First-principles data

Cu by SCAN → elastic constant C33 200 GPa, elastic constant C44 91.9 GPa, elastic constant C66 91.9 GPa [measured: C44 75 GPa (from elastic measurements), C66 75.2 GPa (single crystal)]